[DFT (r2SCAN)] trigonal RuCu3Al6 (P3m1, #156), In(Al) (site 1 of 6), 1 of 18 replaced: near-Fermi-level density of states (DOS, window half-width ≈ 0.4 eV) = 0.205 states/eV per atom
[MACE-MPA-0 (machine-learned potential)] monoclinic In6AlP3As4 (Cm, #8), neutral Al(As) (site 3 of 4), supercell size: 42 atoms, reference: pure elements: formation enthalpy = 0.66 eV
[DFT (LDA)] tetragonal Ag2HgGeS4 (I-4, #82) (remark: doubtful: it includes the strain energy of another functional's geometry): ΔE_f = -0.27 eV/atom
[hybrid DFT (HSE06)] trigonal Hf2TiSiC4 (P3m1, #156), (11-20) face, film thickness 5.1 Å: calculated smallest valence-to-conduction band gap at the same k-point = 0.942 eV
[rVV10] W2TiMoS8 (Pmm2): near-Fermi-level density of states (DOS, window half-width ≈ 0.4 eV) = 0.306 states/eV per atom
[DFT (r2SCAN)] tetragonal Zr8Au (I4/mmm, #139), (100) face, film thickness 4.8 Å: surface energy per unit area = 1.84 J/m2
[hybrid DFT (HSE06)] trigonal ScIn2N3 (P3m1, #156), neutral V(In) (site 2 of 2), 24-atom supercell: average nearest-neighbor outward relaxation at the defect site = 0.224 Å, greatest distance moved by any host atom = 0.290 Å
[SOGGA] triclinic Pt2Au2Cu3 (P-1, #2): near-Fermi-level density of states (DOS, window half-width ≈ 0.4 eV) = 0.460 states/eV per atom
[DFT (LDA)] cubic Cs2CaMnF6 (Fm-3m, #225), Cl(F), 1 of 18 replaced: calculated widest DOS gap near the Fermi level E_F = 2.998 eV, calculated highest occupied to lowest unoccupied eigenvalue gap = 2.998 eV
[DFT (PBEsol)] hexagonal chromium disilicide, (0001) face, film thickness 10.5 Å: surface energy per unit area = 2.17 J/m2
[r2SCAN+rVV10] monoclinic Sc4PSe2S (P2/m, #10), neutral Se(P), 32-atom supercell: near-Fermi-level density of states (DOS, window half-width ≈ 0.4 eV) = 0.462 states/eV per atom
[DFT (r2SCAN)] monoclinic Zn6S5Se (C2, #5): volume = 20.1 Å³ per atom
[r2SCAN+D3(BJ)] kesterite-type CZTSe, Rh(Cu) (site 2 of 2), 1 of 10 replaced (remark: doubtful): substitutional energy = 1.62 eV
[hybrid DFT (HSE06)] cubic Pt7Al (Fm-3m, #225), neutral V(Pt) (next to 12 Pt), 32-atom supercell: near-Fermi-level density of states (DOS, window half-width ≈ 0.4 eV) = 0.757 states/eV per atom
[DFT (PBEsol)] orthorhombic Sr3Ga4 (Immm, #71), (100) face, film thickness 8.6 Å: near-Fermi-level density of states (DOS, window half-width ≈ 0.2 eV) = 0.747 states/eV per atom
[MS0] trigonal ordered In0.25Al0.75As (P3m1, #156), Si(In), 1 of 4 replaced: calculated widest DOS gap near the Fermi level E_F = 1.264 eV, calculated highest occupied to lowest unoccupied eigenvalue gap = 0.000 eV
[hybrid DFT (HSE06)] tetragonal PdTl2Br5Cl (I4mm, #107): density ρ = 5.668 g/cm3, average nearest-neighbor distance = 2.693 Å, lattice parameter a = 7.349 Å, cell length c = 10.31 Å, average distance from Cl to the nearest atom = 2.328 Å, average distance from Br to the nearest atom = 2.461 Å
[r2SCAN+D3(BJ)-ATM] In2Ga4PAs5 (Cm), neutral As vacancy (site 2 of 5), 36-atom cell (remark: doubtful): M_tot per cell = 0.111 Bohr magnetons, maximum local spin moment = 0.013 Bohr magnetons
[DFT (r2SCAN)] TaCr2 (Fd-3m), Nb substituting for Cr, 1 in 16: near-Fermi-level density of states (DOS, window half-width ≈ 0.4 eV) = 0.868 states/eV per atom
[MACE-MPA-0 (machine-learned potential)] YAgAl4Ge2 (R-3m), (11-20) surface, 4.2 Å film: surface energy per unit area = 0.85 J/m2
[DFT (PBEsol)] tetragonal Y5SiSe4 (I4/m, #87): lowest zone-centre optic mode frequency (negative when imaginary) = 81.23 cm⁻¹
[SevenNet-0 (machine-learned potential)] hexagonal Cr2WMoN4 (P-6m2, #187), (11-20) face, film thickness 5.6 Å: surface energy per unit area = 1.22 J/m2
[DFT (r2SCAN)] tetragonal lithia (P4_2/mnm, #136), N(O), 1 of 8 replaced: M_tot per cell = 1 Bohr magnetons, maximum local spin moment = 0.711 Bohr magnetons
[DFT (PBEsol)] orthorhombic Ta2MoN3 (Pmc2_1, #26), neutral V(N) (next to 5 Ta), supercell size: 24 atoms, reference: pure elements: formation enthalpy = 3.29 eV